Simulation summary

ramsdellite TiO2 (Pnma) by r2SCAN+rVV10 → elastic shear modulus 62 GPa, modulus of elasticity 152 GPa; vs measured: TiO2 (phase not stated): shear modulus 112 GPa; TiO2 (tetragonal): Young's modulus 280 GPa
HgGeTeO6 (P312), temperature: 300 by HSE06 → lattice thermal cond. κ_latt ∥ c (T = 300 K, HSE06, Boltzmann eq.) 2.73 W/(m·K)
barium tritelluride (P4̄2₁m) by r2SCAN+rVV10 → bulk modulus B_0 29 GPa
F7 In1 Sr2 (P2₁/c) by r2SCAN → net magnetic moment μ 0.0 μB/atom
pyrite-type CdSe2 (Pa-3) by Boltzmann equation in r2SCAN+rVV10 → off-diagonal fraction κ_OD/κ_L at 300 K (BTE, r2SCAN) 13.01 %, ratio of maximum to minimum directional lattice thermal conductivity at 300 K from the Boltzmann transport equation with the r2SCAN functional 1.00, worst-direction phonon thermal conductivity k_ph at 300 K (Boltzmann transport, r2SCAN) 1.71 W/(m·K), mean fractional phonon linewidth at T = 300 K from r²SCAN Boltzmann transport calculations 4.30 %, r²SCAN+rVV10 κ_l,avg at T = 300 K 1.71 W/(m·K)
Ga1 In1 Te4 Zn1 (I4̄) by strained cells' levels (r2SCAN, without spin-orbit coupling) → hole deformation potential 2.1 eV
O6 V1 Y3 (Ia3̄) by r2SCAN+U (remark: the magnetic order is undecided) → net magnetic moment μ 0.2 μB/atom
Ba2 S4 Th1 (Pbam), (111) slab by r2SCAN+rVV10 → surface energy γ 0.7 J/m2
Bi2 Se1 Te2 (R3̄m), temperature: 600, bands: hse06, carriers: holes, doping: 19 by perturbation theory (r2SCAN) → optical dielectric constant (AMSET input) 19.8
Ni1 Si1 Sr2 (R3m), wavelength: 555, thickness: 200 by PBEsol, from the optical spectrum → Drude plasma energy ħω_p 2.86 eV
C1 Co1 Th2 (Cmcm) by r2SCAN → net magnetic moment μ 0.0 μB/atom
Nb1 Se5 (C2/m) by r2SCAN, from the optical spectrum → Drude plasma energy ħω_p 3.65 eV